According to r²SCAN, double perovskite Sr<sub>2</sub>AlSbO<sub>6</sub> has a highest nuclear quadrupole resonance frequency of oxygen of 1.73 MHz.

At the r2SCAN+rVV10 level, lead tin chloride (PbSn<sub>3</sub>Cl<sub>8</sub>) (space group Pm-3m) shows a highest nuclear quadrupole resonance frequency of chlorine of 0.678 MHz.

At the r²SCAN level, Ba₂ZrIrO₆ (space group Fm3̄m, no. 225) shows a highest nuclear quadrupole resonance frequency of oxygen of 1.40 MHz.

According to r2SCAN+rVV10, Cs<sub>2</sub>AgAsI<sub>6</sub> (space group Fm-3m) has a highest nuclear quadrupole resonance frequency of iodine of 301 MHz.